First-principles data

Q: What does GGA-PBEsol give for AlSF (112) (P4_2/mmc)?
A: The surface energy is 0.83 J/m2.

Task: estimate the r2SCAN+rVV10 result for cesium nitrate (10-10) (P3_1).
Answer: surface energy 0.27 J/m2

Task: estimate the r²SCAN result for the (10-13) surface of ScReC2 (P63/mmc).
Answer: surface energy 2.47 J/m2

Q: What does r²SCAN give for AuAgSe (11-1) (C2/m) (remark: perhaps lowered by a distortion)?
A: The surface energy is 0.38 J/m2.

Task: estimate the r²SCAN result for Ir3TbB2 (10-11) (P6/mmm) (different surface termination).
Answer: surface energy 1.96 J/m2

Q: What does r2SCAN+rVV10 give for the (310) surface of La3GeC (Pm-3m)?
A: The surface energy is 0.97 J/m2.

Q: What does r²SCAN give for the (111) surface of Tl2Ir2O7 (Fd-3m)?
A: The surface energy is 1.22 J/m2.

Q: What does r²SCAN give for Ba4SiTe2 (112) (I-42d)?
A: The surface energy is 0.47 J/m2.

Q: What does r2SCAN+rVV10 give for the (001) surface of BaHgS2 (I4/mcm)?
A: The surface energy is 0.52 J/m2.

Q: What does r²SCAN give for the (20-21) surface of NaSc2S3 (P63/mmc)?
A: The surface energy is 0.76 J/m2.

Q: What does r²SCAN give for Cu4SiP11 (112) (P-4)?
A: The surface energy is 0.78 J/m2.

Task: estimate the r²SCAN result for BiSn3Sc2 (001) (I4_1/amd).
Answer: surface energy 0.61 J/m2